Simulation summary

Task: estimate the hybrid DFT (HSE06) result for Y on Ti's site in rutile TiO2 in P42/mnm (charge 0, spin 1/2, about C1 symmetry).
Answer: net spin magnetization summed over all O sites 1.07 electrons, net spin magnetization summed over all Ti sites -0.07 electrons and net spin magnetization summed over all Y sites 0.00 electrons

Q: What does PBEsol on HSE06 geometries give for Os on the Zr site (OsZr) in baddeleyite (ZrO2) (charge +1, spin 3/2, about C1 symmetry)?
A: The net spin magnetization summed over all O sites is 0.99 electrons, the net spin magnetization summed over all Os sites is 1.91 electrons and the net spin magnetization summed over all Zr sites is 0.10 electrons.